[ωB97X-D3(BJ)] gaseous V(SiMe3)Cl3, name: trichloro(trimethylsilyl)vanadium: distance between V and Si = 2.458 Å, smallest vanadium–chlorine internuclear separation (central atom to ligand) = 2.134 Å, longest V(center)–Cl(ligand) distance = 2.154 Å, smallest angle between two V–Cl bonds at the same V atom = 113 degrees, maximum Cl-V-Cl angle = 123 degrees, smallest Cl–V–Si bond angle = 91 degrees